According to r²SCAN+rVV10 with HSE06 band edges, tetragonal SnO(001) covered by cubic GaAs(110) has a barrier height for holes going from the film to the substrate of -0.0468 eV and a barrier height for electrons going from the substrate to the film of 1.02 eV.

At the r²SCAN+rVV10 with HSE06 band edges level, trigonal BaMg$_2$Bi$_2$(0001) covered by cubic CaS(100) shows a barrier height for holes going from the film to the substrate of -2.87 eV and a barrier height for electrons going from the substrate to the film of -0.0446 eV.

According to r²SCAN+rVV10 with HSE06 band edges, P42/mnm ZnF2(101) on P42/mnm SnO2(101), fit 3 has a barrier height for holes going from the film to the substrate of -1.24 eV and a barrier height for electrons going from the substrate to the film of 2.06 eV.

At the r²SCAN+rVV10 with HSE06 band edges level, InSe(0001) [P6$_3$/mmc] covered by orthorhombic YF$_3$(101) shows a barrier height for holes going from the film to the substrate of -4.78 eV and a barrier height for electrons going from the substrate to the film of 4.41 eV.

At the r²SCAN+rVV10 with HSE06 band edges level, cubic CdTe(110) covered by orthorhombic ZnCl$_2$(010) shows a barrier height for holes going from the film to the substrate of -2.42 eV and a barrier height for electrons going from the substrate to the film of 1.85 eV.

At the r²SCAN+rVV10 with HSE06 band edges level, P42/mnm MgF2(101) on Pnma BaCO3(100) shows a barrier height for holes going from the film to the substrate of -2.73 eV and a barrier height for electrons going from the substrate to the film of 0.635 eV.

At the r²SCAN+rVV10 with HSE06 band edges level, cubic SrTiO$_3$(100) covered by t-ZrO$_2$(001) shows a barrier height for holes going from the film to the substrate of -1.06 eV and a barrier height for electrons going from the substrate to the film of 1.30 eV.

According to r²SCAN+rVV10 with HSE06 band edges, rhombohedral La$_4$Ti$_3$O$_{12}$(10-14) covered by cubic NaCl(100) has a barrier height for holes going from the film to the substrate of -1.29 eV and a barrier height for electrons going from the substrate to the film of 0.903 eV.

According to r²SCAN+rVV10 with HSE06 band edges, orthorhombic Si$_2$N$_2$O(010) covered by hexagonal AlN(10-10), coincidence cell 4 has a barrier height for holes going from the film to the substrate of 0.170 eV and a barrier height for electrons going from the substrate to the film of -0.836 eV.

According to r²SCAN+rVV10 with HSE06 band edges, γ-Ca$_2$GeO$_4$(101) covered by 4H-CdBr$_2$(0001) [4H polytype] has a barrier height for holes going from the film to the substrate of -2.22 eV and a barrier height for electrons going from the substrate to the film of -3.78 eV.

According to r²SCAN+rVV10 with HSE06 band edges, hexagonal SrIn$_2$P$_2$(0001) covered by cubic InP(111)B, coincidence cell 2 has a barrier height for holes going from the film to the substrate of -0.518 eV and a barrier height for electrons going from the substrate to the film of -0.138 eV.

According to r²SCAN+rVV10 with HSE06 band edges, tetragonal Si$_3$Ge(112) [diamond structure (110)] covered by cubic NaCl(100), coincidence cell 4 has a barrier height for holes going from the film to the substrate of -3.19 eV and a barrier height for electrons going from the substrate to the film of 2.67 eV.

According to r²SCAN+rVV10 with HSE06 band edges, tetragonal ZnP$_2$(001) covered by orthorhombic Sr$_3$GeO(010) has a barrier height for holes going from the film to the substrate of 1.04 eV and a barrier height for electrons going from the substrate to the film of -0.428 eV.

According to r²SCAN+rVV10 with HSE06 band edges, rhombohedral SbI$_3$(0001) covered by trigonal MgBr$_2$(0001) has a barrier height for holes going from the film to the substrate of -1.60 eV and a barrier height for electrons going from the substrate to the film of 1.67 eV.

According to r²SCAN+rVV10 with HSE06 band edges, cubic ZrO$_2$(110) covered by hexagonal AlN(11-20), coincidence cell 3 has a barrier height for holes going from the film to the substrate of 1.38 eV and a barrier height for electrons going from the substrate to the film of 2.03 eV.

At the r²SCAN+rVV10 with HSE06 band edges level, R-3m KLuS2(0001) on R-3m RbLuS2(0001), fit 2 shows a barrier height for holes going from the film to the substrate of -0.0444 eV and a barrier height for electrons going from the substrate to the film of 0.00485 eV.

At the r²SCAN+rVV10 with HSE06 band edges level, cubic CaO(100) covered by tetragonal AgAlSe$_2$(110) shows a barrier height for holes going from the film to the substrate of 0.531 eV and a barrier height for electrons going from the substrate to the film of -2.47 eV.

At the r²SCAN+rVV10 with HSE06 band edges level, P63/mmc MoTe2(0001) on P-3m1 Ge2As2Te5(0001) shows a barrier height for holes going from the film to the substrate of -0.436 eV and a barrier height for electrons going from the substrate to the film of 0.321 eV.

At the r²SCAN+rVV10 with HSE06 band edges level, tetragonal AgAlS$_2$(101) covered by cubic ZnS(110), coincidence cell 2 shows a barrier height for holes going from the film to the substrate of 0.179 eV and a barrier height for electrons going from the substrate to the film of 0.391 eV.

At the r²SCAN+rVV10 with HSE06 band edges level, monoclinic Bi$_2$In$_4$S$_9$(001) covered by tetragonal BiOCl(001), coincidence cell 2 shows a barrier height for holes going from the film to the substrate of -2.06 eV and a barrier height for electrons going from the substrate to the film of -1.01 eV.

At the r²SCAN+rVV10 with HSE06 band edges level, marcasite-type OsSb$_2$(110) covered by NaCl-type NaI(110) shows a barrier height for holes going from the film to the substrate of -1.19 eV and a barrier height for electrons going from the substrate to the film of 2.39 eV.

According to r²SCAN+rVV10 with HSE06 band edges, P42/mnm TiO2(100) on C2/m AlNbO4(20-1) has a barrier height for holes going from the film to the substrate of -0.902 eV and a barrier height for electrons going from the substrate to the film of -2.64 eV.

At the r²SCAN+rVV10 with HSE06 band edges level, orthorhombic CdP$_2$(110) covered by hexagonal ZnO(11-20), coincidence cell 2 shows a barrier height for holes going from the film to the substrate of -1.52 eV and a barrier height for electrons going from the substrate to the film of -1.11 eV.

According to r²SCAN+rVV10 with HSE06 band edges, monoclinic HfO$_2$(10-1) covered by rhombohedral MgCN$_2$(01-12) has a barrier height for holes going from the film to the substrate of 0.674 eV and a barrier height for electrons going from the substrate to the film of 0.0352 eV.